V2Rh3 (space group Immm) was studied in PET-MAD-S 1.6 (machine-learned potential) (remark: without LO-TO splitting), where its ω_max(Γ) equals 255 1/cm. Ga4AlSb5 (space group Cm) (+0.8% biaxial strain in the (11-20) plane) was studied in DFT (LDA), where its volume equals 28.2 Å3/atom.